Relaxed structures from a DFT study of a Si vacancy near the interface of Si3N4 on Si(111)

They can include metastable forms and reference structures, such as a clean host or a free molecule. Learned potentials proposed many of the starting structures, and made any amorphous part.

A periodic cell (H25N83Si171, charge -2), relaxed in r2SCAN:
279
Lattice="11.5491 0 0 0 13.3358 0 -0.9832 0.6514 26.3475" pbc="T T T"
Si 1.611 3.394 0.492
Si 7.429 6.515 0.453
Si 11.145 6.689 0.47
Si 3.619 6.932 0.559
Si 11.222 0.317 0.741
Si 5.274 3.606 0.705
Si 1.786 10.188 0.663
Si 5.685 10.208 0.714
Si 3.491 0.191 0.776
Si 9.321 10.243 0.934
Si 9.342 3.392 1.002
Si 7.49 0.187 1.149
Si 1.651 5.697 1.174
Si 11.319 9.004 1.285
Si 7.474 8.861 1.397
Si 5.443 5.77 1.526
Si 3.684 9.102 1.461
Si 1.572 12.402 1.504
Si 5.464 12.406 1.542
Si 3.479 2.391 1.572
Si 7.258 2.482 1.608
Si 9.325 5.676 1.594
Si 11.322 2.42 1.727
Si 9.431 12.426 1.817
Si 1.686 5.703 3.661
Si 11.329 9.028 3.739
Si 7.451 8.998 3.803
Si 3.638 9.065 3.823
Si 3.545 2.402 3.912
Si 7.38 2.433 3.944
Si 9.364 5.732 3.933
Si 5.516 5.76 3.887
Si 1.625 12.41 3.878
Si 5.48 12.414 3.879
Si 11.297 2.402 4.036
Si 9.42 12.409 4.097
Si 1.7 7.912 4.549
Si 3.575 4.628 4.647
Si 9.399 7.969 4.64
Si 3.567 11.283 4.621
Si 7.414 11.265 4.618
Si 5.469 1.291 4.683
Si 7.425 4.645 4.705
Si 11.336 4.656 4.654
Si 5.527 7.965 4.687
Si 11.326 11.225 4.708
Si 1.659 1.274 4.76
Si 9.32 1.324 4.771
Si 1.708 7.913 6.948
Si 5.495 1.288 7.013
Si -0.24 4.63 7.014
Si 3.619 4.588 7.042
Si 7.463 4.62 7.037
Si 5.525 7.962 7.041
Si 9.38 7.965 7.009
Si -0.244 11.291 7.049
Si 3.582 11.291 6.967
Si 7.399 11.315 6.994
Si 1.659 1.287 7.106
Si 9.303 1.327 7.12
Si 1.685 10.152 7.73
Si 9.332 10.208 7.739
Si -0.226 6.847 7.771
Si 3.623 6.797 7.817
Si 7.445 6.84 7.802
Si 5.492 10.197 7.806
Si 3.594 13.487 7.811
Si 11.251 0.205 7.855
Si 1.666 3.531 7.868
Si 5.574 3.482 7.862
Si 9.386 3.55 7.887
Si 7.361 13.529 7.907
Si -0.217 6.886 10.12
Si 1.696 10.169 10.056
Si 9.274 10.327 10.065
Si 3.555 13.481 10.15
Si -0.341 0.265 10.227
Si 5.991 3.132 10.196
Si 1.662 3.52 10.248
Si 9.104 3.492 10.23
Si 3.727 6.673 10.186
Si 7.459 6.821 10.154
Si 5.482 10.208 10.169
Si 7.136 0.52 10.296
Si -0.296 9.164 10.708
Si 3.75 2.384 10.793
Si 9.415 5.727 10.842
Si 3.587 8.962 10.826
Si 7.429 9.078 10.835
Si 1.622 12.406 10.87
Si 9.176 12.598 10.886
Si 1.712 5.769 11.001
Si -0.394 2.515 11.069
Si 5.705 5.492 11.074
Si 5.418 12.397 11.107
Si -0.287 9.086 12.996
Si 3.649 2.332 13.101
Si 3.486 9.033 13.138
Si 9.339 5.775 13.173
Si 7.395 9.085 13.156
Si 9.345 12.399 13.203
Si 1.656 12.456 13.206
Si 1.787 5.79 13.394
Si -0.338 2.559 13.512
Si 5.642 5.678 13.517
Si 5.385 12.342 13.545
Si 7.468 2.229 13.592
Si 9.357 8.022 13.857
Si -0.225 11.264 13.869
Si 1.664 1.393 13.978
Si 5.441 8.053 13.975
Si 7.431 11.259 14.006
Si 3.669 4.46 14.069
Si 1.53 8.053 14.051
Si -0.255 5.021 14.176
Si 3.389 11.123 14.15
Si 9.477 1.096 14.336
Si 7.645 4.557 14.339
Si 5.371 1.232 14.356
H 7.607 11.047 15.481
N 9.674 8.211 15.583
N 5.366 8.641 15.616
N 0.139 11.215 15.619
N 1.935 1.486 15.702
N 3.553 3.87 15.687
H 7.18 2.121 15.821
N -0.538 5.863 15.812
N 1.035 8.425 15.786
N 3 10.446 15.804
H 9.381 9.116 15.939
N 9.88 13.584 15.882
N 4.755 1.2 16.099
N 8.094 4.806 16.05
H 6.104 8.276 16.216
H 1.534 0.778 16.318
Si 3.339 2.232 16.302
Si -0.424 7.604 16.291
Si 1.326 10.101 16.302
H -0.311 3.138 16.62
Si 9.723 5.002 16.626
Si 4.303 9.557 16.605
Si -0.573 12.397 16.655
N 7.143 2.247 16.842
N 10.285 3.384 16.859
Si 8.782 13.355 17.199
Si 7.106 3.937 17.267
Si 4.036 4.385 17.271
N 7.059 13.008 17.272
Si 5.939 1.149 17.372
N 5.634 4.618 17.545
H 3.226 7.628 17.503
H 8.181 7.84 17.533
H 3.527 12.447 17.581
H 1.996 5.413 17.66
N 5.231 10.557 17.66
N 9.69 11.9 17.677
N 0.67 13.046 17.724
N 3.661 8.502 17.789
N 3.246 2.868 17.89
N 2.934 5.52 18.031
N 10.842 8.156 18.039
N 1.004 10.393 18.017
Si 6.622 11.499 18.021
H 0.358 0.568 18.173
N 9.6 5.8 18.159
Si 9.649 2.712 18.282
N 9.395 1.038 18.442
Si 9.284 7.422 18.388
N 7.858 10.355 18.531
N 3.231 12.151 18.507
N 8.186 3.614 18.652
Si 1.565 11.929 18.701
H 10.192 5.405 18.88
N 5.128 1.427 19.031
Si 0.092 9.334 19.028
Si 9.253 11.209 19.138
H 0.161 3.51 19.155
Si 4.464 11.142 19.156
Si 4.442 8.367 19.292
Si 3.759 2.541 19.445
N -0.586 2.886 19.434
N 6.135 8.108 19.369
N 5.891 12.057 19.474
H 7.339 1.066 19.553
Si 3.079 5.563 19.738
Si 7.352 9.248 19.675
Si 8.701 0.662 19.943
H 1.62 1.752 19.917
N 8.484 7.771 19.991
N 10.352 10.15 20.01
N 3.713 7.111 20.143
Si 7.799 4.176 20.176
Si 5.588 13.573 20.169
N 4.059 4.148 20.278
N 6.61 5.409 20.295
N 4.135 9.806 20.256
N 8.602 12.323 20.317
N 1.187 8.992 20.352
N 1.513 11.958 20.44
N 2.433 1.96 20.493
N 1.524 6.098 20.532
Si 6.838 7.008 20.466
Si 2.207 7.678 20.822
H 9.093 7.872 20.81
N 9.29 4.516 20.946
Si 10.38 3.152 21
N 9.18 1.808 21.163
N 6.779 3.234 21.237
Si 5.506 4.403 21.218
N 7.209 9.93 21.215
N 4.379 12.949 21.272
Si 1.367 10.481 21.367
N 6.577 0.646 21.573
Si 2.775 12.503 21.615
Si 7.748 11.546 21.711
N 0.343 3.906 21.793
Si 10.22 10.099 21.783
Si 0.672 5.567 21.908
Si 7.616 1.955 21.972
Si 3.778 9.642 22.024
N 6.535 7.351 22.14
Si 2.069 1.946 22.204
N 2.748 10.926 22.334
N 2.741 8.251 22.367
Si 9.433 5.034 22.532
N -0.831 6.202 22.53
Si 6.61 8.971 22.544
N 0.156 10.436 22.518
N 9.127 11.164 22.603
Si 5.496 13.132 22.574
N 9.617 8.694 22.758
N 2.426 13.663 22.771
N 5.186 4.986 22.865
N 6.539 11.886 23.012
H 2.622 5.491 23.095
N 5.085 9.546 23.062
N 0.595 1.905 23.192
N 3.331 2.686 23.244
N 8.059 5.509 23.323
N 1.7 5.885 23.285
N 9.955 3.617 23.418
Si 6.458 6.11 23.386
Si 0.102 3.513 23.492
N 7.817 1.902 23.67
Si 10.492 7.476 23.653
Si 1.988 7.548 23.769
Si 8.912 9.919 23.792
Si 3.299 1.068 24.028
Si 4.389 3.85 23.996
N 4.965 13.905 24.014
N 0.437 8.209 24.131
N 7.294 9.528 24.082
Si 5.95 10.649 24.071
Si 0.203 9.948 24.178
Si 6.36 1.527 24.56
Si 9.123 2.672 24.593
Si 0.586 1.701 24.902
N 5.604 2.987 24.863
N 10.182 10.164 24.903
Si 8.353 5.708 25.008
H 3.924 7.978 24.959
H 2.042 11.189 24.979
N 6.728 6.454 25.149
N 9.685 6.88 25.129
N 0.641 3.482 25.161
H 6.284 3.663 25.21
N 2.977 7.672 25.163
H 4.952 12.252 25.217
H 3.337 5.547 25.316
N 1.139 10.838 25.27
H 10.14 11.083 25.324
N 2.163 0.986 25.383
N 10.348 1.468 25.356
N 3.867 4.686 25.386
N 5.056 11.247 25.372
N 8.536 4.04 25.598
H 7.681 13.333 25.605
H 8.153 11.282 25.841
N 7.072 0.764 25.862

A periodic cell (H25N83Si171, charge -1, net moment 1 μB), relaxed in r2SCAN:
279
Lattice="11.5491 0 0 0 13.3358 0 -0.9832 0.6514 26.3475" pbc="T T T"
Si 1.612 3.395 0.491
Si 7.43 6.514 0.455
Si 11.147 6.689 0.471
Si 3.62 6.931 0.562
Si 11.223 0.317 0.739
Si 5.275 3.606 0.705
Si 1.788 10.188 0.663
Si 5.686 10.209 0.714
Si 3.49 0.191 0.774
Si 9.323 10.243 0.932
Si 9.345 3.392 1.001
Si 7.491 0.187 1.149
Si 1.652 5.696 1.177
Si 11.321 9.004 1.279
Si 7.475 8.859 1.393
Si 5.444 5.769 1.528
Si 3.686 9.102 1.46
Si 1.572 12.401 1.501
Si 5.464 12.406 1.54
Si 3.48 2.391 1.569
Si 7.26 2.482 1.604
Si 9.326 5.674 1.595
Si 11.324 2.42 1.724
Si 9.433 12.425 1.813
Si 1.687 5.698 3.666
Si 11.331 9.024 3.734
Si 7.452 8.991 3.797
Si 3.641 9.061 3.821
Si 3.545 2.399 3.907
Si 7.383 2.431 3.94
Si 9.365 5.728 3.934
Si 5.518 5.756 3.889
Si 1.626 12.407 3.874
Si 5.481 12.411 3.875
Si 11.299 2.398 4.032
Si 9.423 12.405 4.093
Si 1.702 7.909 4.545
Si 3.579 4.622 4.648
Si 9.401 7.965 4.636
Si 3.568 11.28 4.616
Si 7.416 11.258 4.604
Si 5.47 1.29 4.673
Si 7.427 4.64 4.707
Si 11.335 4.65 4.656
Si 5.529 7.962 4.684
Si 11.329 11.221 4.701
Si 1.66 1.27 4.754
Si 9.323 1.321 4.763
Si 1.711 7.909 6.943
Si 5.493 1.28 7.003
Si -0.241 4.624 7.017
Si 3.619 4.582 7.045
Si 7.47 4.615 7.042
Si 5.527 7.956 7.039
Si 9.383 7.958 7.004
Si -0.241 11.284 7.042
Si 3.584 11.285 6.96
Si 7.401 11.293 6.977
Si 1.661 1.283 7.1
Si 9.312 1.321 7.112
Si 1.687 10.147 7.725
Si 9.337 10.201 7.732
Si -0.292 0.198 7.848
Si -0.223 6.843 7.767
Si 3.625 6.793 7.816
Si 7.448 6.837 7.801
Si 5.491 10.191 7.802
Si 3.594 13.481 7.803
Si 1.665 3.524 7.867
Si 5.582 3.471 7.856
Si 9.386 3.538 7.895
Si 7.366 13.511 7.864
Si 1.698 10.169 10.049
Si -0.21 6.894 10.114
Si 9.278 10.315 10.057
Si 3.553 13.473 10.141
Si -0.333 0.261 10.219
Si 7.137 0.454 10.23
Si 5.912 3.155 10.203
Si 1.655 3.526 10.246
Si 9.143 3.494 10.245
Si 3.721 6.678 10.183
Si 7.463 6.816 10.152
Si 5.481 10.194 10.166
Si -0.29 9.166 10.707
Si 3.718 2.374 10.798
Si 9.427 5.732 10.837
Si 3.583 8.961 10.827
Si 7.432 9.073 10.835
Si 1.624 12.401 10.867
Si 9.186 12.586 10.868
Si 1.71 5.772 11.003
Si -0.376 2.507 11.074
Si 5.697 5.505 11.074
Si 5.413 12.383 11.095
Si -0.278 9.094 12.995
Si 3.635 2.345 13.103
Si 3.486 9.035 13.138
Si 9.37 5.799 13.165
Si 7.403 9.086 13.155
Si 9.35 12.388 13.186
Si 1.662 12.457 13.203
Si 1.789 5.802 13.394
Si -0.308 2.576 13.518
Si 5.626 5.7 13.52
Si 5.388 12.32 13.537
Si 7.486 2.274 13.821
Si 9.368 8.039 13.863
Si -0.216 11.268 13.872
Si 1.67 1.383 13.994
Si 5.444 8.072 13.982
Si 7.441 11.257 14.012
Si 3.663 4.47 14.077
Si 1.533 8.061 14.06
Si -0.245 5.032 14.194
Si 3.385 11.12 14.155
Si 9.546 1.074 14.333
Si 7.652 4.656 14.35
Si 5.32 1.2 14.359
H 7.621 11.054 15.486
N 9.681 8.216 15.587
N 5.373 8.657 15.619
N 0.142 11.221 15.62
N 1.943 1.476 15.714
N 3.548 3.876 15.689
H 7.11 2.132 15.835
N -0.531 5.869 15.823
N 1.039 8.431 15.79
N 3.002 10.451 15.806
N 9.878 13.584 15.881
H 9.374 9.113 15.955
N 4.761 1.21 16.093
N 8.1 4.823 16.055
H 6.115 8.299 16.218
H 1.536 0.778 16.34
Si 3.336 2.241 16.309
Si -0.42 7.613 16.303
Si 1.328 10.106 16.309
H -0.311 3.143 16.636
Si 9.734 5.008 16.641
Si 4.304 9.563 16.613
Si -0.57 12.394 16.663
N 7.136 2.26 16.853
N 10.278 3.382 16.854
Si 8.781 13.354 17.204
Si 7.102 3.957 17.276
Si 4.03 4.397 17.275
N 7.056 13.013 17.269
Si 5.935 1.147 17.388
N 5.63 4.641 17.527
H 3.224 7.633 17.507
H 8.191 7.841 17.536
H 3.523 12.434 17.574
H 1.988 5.417 17.668
N 5.229 10.564 17.662
N 9.686 11.903 17.676
N 0.667 13.054 17.729
N 3.661 8.507 17.791
N 3.254 2.874 17.892
N 2.927 5.526 18.035
N 10.845 8.159 18.043
N 1 10.401 18.018
Si 6.621 11.501 18.026
H 0.34 0.566 18.187
N 9.604 5.801 18.169
Si 9.646 2.716 18.287
N 9.39 1.042 18.44
Si 9.288 7.425 18.4
N 7.858 10.358 18.531
N 3.23 12.155 18.506
N 8.18 3.62 18.652
Si 1.565 11.934 18.707
H 10.154 5.388 18.914
N 5.126 1.428 19.03
Si 0.094 9.338 19.034
Si 9.252 11.21 19.142
H 0.162 3.51 19.159
Si 4.463 11.148 19.162
Si 4.442 8.371 19.295
N -0.592 2.893 19.436
N 6.136 8.111 19.369
H 7.337 1.067 19.549
Si 3.756 2.548 19.452
N 5.891 12.063 19.473
Si 3.076 5.569 19.743
Si 7.352 9.252 19.678
Si 8.698 0.665 19.946
H 1.63 1.722 19.919
N 8.485 7.774 19.996
N 10.352 10.153 20.011
N 3.714 7.115 20.145
Si 7.796 4.181 20.182
Si 5.586 13.576 20.173
N 4.06 4.152 20.276
N 6.607 5.413 20.293
N 4.136 9.81 20.258
N 8.601 12.326 20.317
N 1.19 8.997 20.353
N 1.514 11.963 20.442
N 2.434 1.966 20.493
N 1.523 6.104 20.534
Si 6.835 7.011 20.47
Si 2.208 7.683 20.827
H 9.09 7.876 20.818
N 9.289 4.522 20.944
Si 10.38 3.156 21.008
N 9.176 1.813 21.161
N 6.776 3.237 21.238
Si 5.505 4.408 21.222
N 7.209 9.934 21.216
N 4.379 12.95 21.272
Si 1.368 10.485 21.371
N 6.575 0.65 21.572
Si 2.775 12.507 21.62
Si 7.75 11.548 21.716
N 0.344 3.91 21.792
Si 10.221 10.101 21.787
Si 0.672 5.571 21.91
Si 7.614 1.958 21.974
Si 3.778 9.645 22.029
N 6.534 7.354 22.142
Si 2.069 1.951 22.207
N 2.749 10.93 22.337
N 2.741 8.254 22.371
Si 9.432 5.039 22.531
N -0.832 6.205 22.53
Si 6.611 8.974 22.547
N 0.157 10.438 22.52
N 9.128 11.167 22.605
Si 5.496 13.135 22.577
N 9.617 8.696 22.76
N 2.426 13.669 22.77
N 5.185 4.99 22.867
N 6.541 11.891 23.012
H 2.62 5.491 23.101
N 5.087 9.55 23.064
N 0.594 1.909 23.19
N 3.331 2.69 23.244
N 8.058 5.511 23.323
N 1.699 5.888 23.287
N 9.954 3.615 23.409
Si 6.458 6.113 23.389
Si 0.102 3.517 23.492
N 7.816 1.904 23.671
Si 10.493 7.478 23.656
Si 1.987 7.549 23.773
Si 8.914 9.922 23.796
Si 3.299 1.073 24.029
Si 4.389 3.854 23.998
N 4.965 13.908 24.015
N 0.437 8.212 24.133
N 7.296 9.531 24.083
Si 5.952 10.653 24.073
Si 0.205 9.95 24.18
Si 6.36 1.53 24.562
Si 9.124 2.672 24.591
Si 0.585 1.703 24.901
N 5.605 2.99 24.864
N 10.184 10.169 24.906
Si 8.355 5.709 25.008
H 3.924 7.979 24.963
H 2.048 11.186 24.981
N 9.686 6.88 25.131
N 0.638 3.485 25.16
H 6.285 3.667 25.208
N 6.729 6.455 25.152
N 2.978 7.67 25.166
H 4.953 12.255 25.218
H 3.337 5.55 25.318
N 1.143 10.839 25.271
H 10.142 11.092 25.32
N 2.163 0.99 25.382
N 10.348 1.468 25.354
N 3.866 4.689 25.388
N 5.058 11.251 25.373
N 8.54 4.041 25.596
H 7.68 13.334 25.603
H 8.152 11.284 25.841
N 7.073 0.766 25.863

A periodic cell (H25N83Si171, charge -1, net moment 1 μB), relaxed in r2SCAN:
279
Lattice="11.5491 0 0 0 13.3358 0 -0.9832 0.6514 26.3475" pbc="T T T"
Si 7.428 6.516 0.449
Si 1.61 3.396 0.487
Si 11.141 6.693 0.464
Si 3.618 6.935 0.556
Si 11.221 0.318 0.737
Si 5.273 3.608 0.701
Si 1.785 10.19 0.66
Si 5.684 10.212 0.712
Si 3.489 0.193 0.773
Si 9.319 10.246 0.927
Si 9.341 3.394 1
Si 7.489 0.189 1.147
Si 1.645 5.701 1.162
Si 11.316 9.009 1.27
Si 7.472 8.864 1.394
Si 5.442 5.772 1.521
Si 3.683 9.106 1.458
Si 1.57 12.403 1.499
Si 5.462 12.409 1.538
Si 3.479 2.393 1.565
Si 7.256 2.485 1.602
Si 9.322 5.678 1.591
Si 11.322 2.422 1.719
Si 9.43 12.427 1.809
Si 1.675 5.714 3.64
Si 11.324 9.033 3.727
Si 7.447 9.005 3.799
Si 3.635 9.069 3.818
Si 3.543 2.407 3.903
Si 7.377 2.436 3.937
Si 9.354 5.739 3.928
Si 5.511 5.767 3.881
Si 1.623 12.412 3.871
Si 5.477 12.418 3.874
Si 11.296 2.404 4.027
Si 9.42 12.408 4.088
Si 1.693 7.918 4.539
Si 3.559 4.64 4.616
Si 11.329 4.66 4.634
Si 9.395 7.975 4.632
Si 3.565 11.287 4.615
Si 7.412 11.272 4.614
Si 1.658 1.276 4.748
Si 5.467 1.295 4.675
Si 7.417 4.647 4.701
Si 5.524 7.972 4.681
Si 11.326 11.227 4.7
Si 9.319 1.323 4.751
Si 1.699 7.922 6.938
Si 5.49 1.294 7.005
Si -0.239 4.645 6.994
Si 3.583 4.615 6.997
Si 7.434 4.633 7.038
Si 5.517 7.973 7.035
Si 9.373 7.975 7
Si -0.243 11.291 7.04
Si 3.582 11.293 6.96
Si 7.398 11.324 6.992
Si 1.661 1.289 7.092
Si 9.31 1.303 7.098
Si 1.684 10.156 7.725
Si 9.331 10.217 7.736
Si -0.286 0.203 7.848
Si 1.656 3.532 7.85
Si 5.517 3.505 7.812
Si 9.375 3.535 7.815
Si 3.612 6.811 7.807
Si -0.238 6.856 7.768
Si 7.438 6.853 7.794
Si 5.493 10.208 7.806
Si 3.594 13.489 7.801
Si 7.363 0.208 7.905
Si 1.7 10.159 10.049
Si 5.756 3.227 10.144
Si 7.432 6.83 10.143
Si -0.224 6.888 10.116
Si 9.281 10.322 10.061
Si 3.565 13.471 10.137
Si 1.669 3.544 10.229
Si 9.431 3.557 10.151
Si 3.708 6.703 10.176
Si 5.499 10.239 10.168
Si -0.305 13.567 10.22
Si 7.208 0.532 10.295
Si -0.294 9.166 10.719
Si 3.671 2.365 10.818
Si 3.599 8.987 10.833
Si 7.433 9.086 10.844
Si 9.386 5.769 10.878
Si 1.648 12.383 10.878
Si 9.212 12.585 10.897
Si 1.705 5.784 11.012
Si -0.275 2.456 11.119
Si 5.668 5.529 11.081
Si 5.446 12.442 11.117
Si -0.286 9.086 13.005
Si 3.644 2.332 13.123
Si 3.487 9.035 13.144
Si 9.337 5.776 13.201
Si 7.395 9.087 13.163
Si 1.663 12.45 13.213
Si 9.356 12.398 13.214
Si 1.788 5.797 13.403
Si 5.636 5.677 13.527
Si 7.481 2.219 13.595
Si -0.324 2.559 13.552
Si 5.391 12.346 13.553
Si 9.358 8.029 13.868
Si -0.219 11.262 13.88
Si 1.67 1.379 14.004
Si 5.442 8.055 13.982
Si 7.438 11.261 14.012
Si 3.663 4.461 14.079
Si 1.531 8.057 14.061
Si -0.249 5.026 14.192
Si 3.395 11.121 14.16
Si 7.644 4.553 14.347
Si 9.483 1.093 14.354
Si 5.376 1.232 14.366
H 7.614 11.049 15.484
N 9.679 8.213 15.589
N 5.369 8.635 15.621
N 0.148 11.217 15.624
N 1.947 1.465 15.72
N 3.547 3.868 15.691
H 7.191 2.114 15.826
N -0.537 5.864 15.818
N 1.039 8.425 15.79
N 3.007 10.444 15.807
N 9.884 13.58 15.888
N 8.098 4.799 16.05
H 9.375 9.111 15.955
N 4.765 1.205 16.099
H 6.101 8.261 16.223
H 1.538 0.77 16.347
Si 3.345 2.228 16.313
Si -0.421 7.606 16.303
Si 1.332 10.102 16.311
Si 9.725 4.999 16.637
Si 4.309 9.554 16.614
H -0.293 3.154 16.657
Si -0.568 12.394 16.665
N 7.151 2.243 16.845
N 10.288 3.38 16.857
Si 8.785 13.351 17.207
Si 7.107 3.933 17.271
Si 4.034 4.385 17.277
N 7.061 13.004 17.273
Si 5.946 1.146 17.38
N 5.635 4.617 17.534
H 3.23 7.623 17.509
H 8.19 7.846 17.537
H 3.53 12.442 17.581
H 1.996 5.413 17.666
N 5.233 10.556 17.663
N 9.692 11.896 17.68
N 0.671 13.048 17.732
N 3.663 8.499 17.793
N 3.25 2.868 17.896
N 2.935 5.521 18.034
N 10.846 8.155 18.043
N 1.006 10.394 18.021
Si 6.624 11.496 18.028
H 0.345 0.56 18.191
N 9.599 5.8 18.163
Si 9.65 2.709 18.285
N 9.399 1.034 18.446
Si 9.286 7.423 18.397
N 7.86 10.353 18.534
N 3.233 12.15 18.509
N 8.187 3.614 18.653
Si 1.568 11.929 18.708
H 10.146 5.384 18.909
N 5.132 1.426 19.032
Si 0.096 9.333 19.034
Si 9.255 11.206 19.143
H 0.162 3.513 19.157
Si 4.466 11.142 19.161
Si 4.444 8.366 19.297
N -0.586 2.889 19.433
N 6.137 8.107 19.37
Si 3.761 2.54 19.451
N 5.893 12.057 19.477
H 7.342 1.065 19.554
Si 3.08 5.563 19.743
Si 7.353 9.247 19.68
Si 8.704 0.661 19.949
H 1.624 1.745 19.917
N 8.486 7.769 19.996
N 10.354 10.148 20.013
N 3.716 7.11 20.148
Si 7.798 4.175 20.178
Si 5.589 13.572 20.172
N 4.061 4.147 20.278
N 6.609 5.408 20.294
N 4.137 9.805 20.26
N 8.604 12.321 20.32
N 1.19 8.992 20.355
N 1.515 11.958 20.444
N 2.434 1.959 20.494
N 1.525 6.099 20.534
Si 6.837 7.006 20.468
Si 2.209 7.678 20.826
H 9.093 7.871 20.816
N 9.29 4.517 20.944
Si 10.382 3.153 21.002
N 9.182 1.809 21.165
N 6.779 3.233 21.238
Si 5.507 4.403 21.22
N 7.21 9.93 21.219
N 4.38 12.949 21.274
Si 1.369 10.481 21.371
N 6.579 0.645 21.574
Si 2.776 12.503 21.619
Si 7.75 11.546 21.716
N 0.343 3.907 21.792
Si 10.22 10.099 21.787
Si 0.671 5.568 21.908
Si 7.617 1.955 21.973
Si 3.779 9.642 22.028
N 6.534 7.351 22.141
Si 2.069 1.945 22.205
N 2.75 10.926 22.339
N 2.741 8.251 22.371
Si 9.432 5.036 22.53
N -0.832 6.203 22.529
Si 6.611 8.97 22.548
N 0.157 10.435 22.521
N 9.128 11.165 22.607
Si 5.497 13.132 22.577
N 9.616 8.694 22.76
N 2.426 13.664 22.772
N 5.185 4.985 22.866
N 6.54 11.886 23.015
H 2.619 5.49 23.099
N 5.086 9.545 23.066
N 0.594 1.906 23.19
N 3.331 2.686 23.245
N 8.057 5.508 23.321
N 1.698 5.885 23.287
N 9.955 3.619 23.417
Si 6.456 6.11 23.385
Si 0.102 3.515 23.49
N 7.816 1.905 23.672
Si 10.492 7.476 23.652
Si 1.986 7.547 23.771
Si 8.913 9.919 23.795
Si 3.3 1.069 24.028
Si 4.388 3.851 23.996
N 4.966 13.906 24.016
N 0.436 8.209 24.135
N 7.295 9.527 24.086
Si 5.951 10.649 24.073
Si 0.204 9.948 24.179
Si 6.359 1.53 24.561
Si 9.123 2.673 24.591
Si 0.586 1.701 24.899
N 5.603 2.989 24.867
N 10.183 10.167 24.908
Si 8.352 5.708 25.003
H 3.922 7.981 24.958
H 2.044 11.19 24.976
N 6.728 6.454 25.149
N 9.681 6.881 25.127
N 0.64 3.482 25.16
H 6.286 3.666 25.206
N 2.977 7.672 25.164
H 4.949 12.253 25.214
H 3.336 5.551 25.313
N 1.141 10.839 25.269
H 10.142 11.096 25.311
N 2.162 0.987 25.382
N 10.348 1.469 25.355
N 3.865 4.689 25.385
N 5.056 11.249 25.373
N 8.536 4.042 25.598
H 7.675 13.332 25.603
H 8.148 11.286 25.836
N 7.072 0.767 25.863
